Computed values

At the PBEsol on HSE06 geometries level, Tc_Si in β-silicon nitride (charge -2, spin 1/2, about C1 symmetry, nucleus: Si with 4 N at 1.65 to 1.77 Å, 3.06 Å from the atom with the most spin) shows a Voronoi atomic spin population ρ of 0.019 electrons.

At the PBEsol on HSE06 geometries level, Y_La-Si_La in hexagonal lanthanum oxide (charge 0, spin 1/2, about Cs symmetry, nucleus: La with 7 O at 2.35 to 2.75 Å, 6.64 Å from the atom with the most spin, mean of 2 alike) (remark: this charge is never the stable one) shows a Voronoi atomic spin population ρ of 0.005 electrons.

According to r2SCAN on HSE06 geometries, Bi_Y in cubic yttrium oxide (charge -3, spin 1/2, on the Y site with 6 O at a mean 2.28 Å, about C1 symmetry, nucleus: Y with 6 O at 2.13 to 2.48 Å, 3.28 Å from the atom with the most spin) (remark: this charge is never the stable one) has a Voronoi atomic spin population ρ of 0.082 electrons.

According to PBEsol on HSE06 geometries, Nb_Hf-Mg_Hf in m-hafnium oxide (charge -2, spin 1/2, about C1 symmetry, nucleus: Hf with 7 O at 2.06 to 2.27 Å, 3.28 Å from the atom with the most spin) has a Voronoi atomic spin population ρ of 0.001 electrons.

According to HSE06 hybrid DFT, W_Hf-La_Hf in ordered Hf₀.₅Zr₀.₅O₂ (Pc) (polar orthorhombic phase, Hf and Zr in alternate (001) planes, charge -1, spin 1, about C1 symmetry, nucleus: La with 8 O at 2.23 to 2.92 Å, part of the defect, 3.68 Å from the atom with the most spin) has a Voronoi atomic spin population ρ of 0.004 electrons, a d-projected spin magnetization within the atom's PAW sphere of 0.003 electrons and a Nf↑ − Nf↓ in the atom's PAW sphere of 0.001 electrons.

According to DD-PBE0 on HSE06 geometries, N on P's site next to a vacancy of Ga in zinc-blende GaP (F-43m) (charge -1, spin 1, about C3v symmetry, nucleus: Ga with 4 P at 2.36 to 2.37 Å, 4.64 Å from the atom with the most spin, mean of 3 alike) has a Voronoi atomic spin population ρ of -0.001 electrons.

According to PBEsol on HSE06 geometries, Hᵢ-La_Hf in hafnon (hafnium silicate) (charge +1, spin 1/2, about C1 symmetry, nucleus: Si with 4 O at 1.60 to 1.65 Å, 1.65 Å from the atom with the most spin) (remark: the defect's images may have set the spin's place) has a Voronoi atomic spin population ρ of -0.005 electrons.

At the DD-PBE0 on HSE06 geometries level, Be on Si's site in 3C-SiC (F-43m) (3C polytype, charge 0, spin 1, about C2v symmetry, nucleus: Si with 4 C at 1.86 to 1.89 Å, 3.66 Å from the atom with the most spin, mean of 2 alike) shows a Voronoi atomic spin population ρ of 0.000 electrons.

According to HSE06 hybrid DFT, vanadium substituting for Zr in baddeleyite (zirconia) (charge -1, spin 1, about C1 symmetry, nucleus: V with 7 O at 2.02 to 2.33 Å, part of the defect and with the most spin) has a Voronoi atomic spin population ρ of 1.893 electrons, a spin-up minus spin-down s occupation in the atom's PAW sphere of 0.010 electrons, a p-orbital spin population in the atom's PAW sphere of 0.013 electrons and a d-projected spin magnetization within the atom's PAW sphere of 1.838 electrons.

At the PBEsol on HSE06 geometries level, In on P's site in zinc-blende InP (F-43m) (charge -1, spin 1/2, about Cs symmetry, nucleus: P with 4 In at 2.56 to 2.57 Å, 4.26 Å from the atom with the most spin, mean of 2 alike) shows a Voronoi atomic spin population ρ of 0.062 electrons.

At the DD-PBE0 on HSE06 geometries level, N_O in zircon-type ZrSiO₄ (charge +2, spin 1/2, about C1 symmetry, nucleus: Si with 4 O at 1.60 to 1.78 Å, 2.58 Å from the atom with the most spin) (remark: a lower, rearranged state exists) shows a Voronoi atomic spin population ρ of 0.011 electrons.

According to HSE06 hybrid DFT, Se on Si's site next to interstitial O in diamond cubic Si (Fd-3m) (charge +1, spin 1/2, about Cs symmetry, nucleus: Se with 4 Si at 2.43 to 2.59 Å, part of the defect, 2.59 Å from the atom with the most spin) (remark: probably depends on the cell's size) has a Voronoi atomic spin population ρ of 0.028 electrons, a spin-up minus spin-down s occupation in the atom's PAW sphere of 0.045 electrons, a p-orbital spin population in the atom's PAW sphere of -0.025 electrons and a d-projected spin magnetization within the atom's PAW sphere of 0.002 electrons.

According to DD-PBE0 on HSE06 geometries, Hg_Ge in germanium (at the measured lattice, charge 0, spin 1, about C3v symmetry, nucleus: Ge with 4 Ge at 2.43 to 2.46 Å, 3.99 Å from the atom with the most spin, mean of 3 alike) (remark: the ground state is unsure; probably depends on the cell's size; sensitive to the k-mesh) has a Voronoi atomic spin population ρ of 0.016 electrons.

At the r2SCAN on HSE06 geometries level, Rh_Ga in gallium nitride (charge -1, spin 3/2, about C3v symmetry, nucleus: Ga with 4 N at 1.93 to 1.95 Å, 6.38 Å from the atom with the most spin, mean of 6 alike) shows a Voronoi atomic spin population ρ of 0.001 electrons.

At the DD-PBE0 on HSE06 geometries level, Zr_Al-Ti_Al in aluminum nitride (charge -1, spin 1/2, about Cs symmetry, nucleus: Ti with 4 N at 2.01 to 2.09 Å, part of the defect, 2.66 Å from the atom with the most spin) (remark: the ground state is unsure) shows a Voronoi atomic spin population ρ of 0.111 electrons.

According to DD-PBE0 on HSE06 geometries, O_As-N_As in gallium arsenide (charge 0, spin 1/2, about Cs symmetry, nucleus: Ga with 1 N at 2.07 Å and 2 As at 2.55 Å, with the most spin) (remark: this charge is never the stable one) has a Voronoi atomic spin population ρ of 0.371 electrons.